DFT results

Compound; Space group; Functional; net magnetic moment μ [Bohr magnetons per atom]
orthorhombic Ba2GdInTe5; #36; PBE+U; 0.8
tetragonal Ru2PtNi9; #123; GGA-PBE; 0.6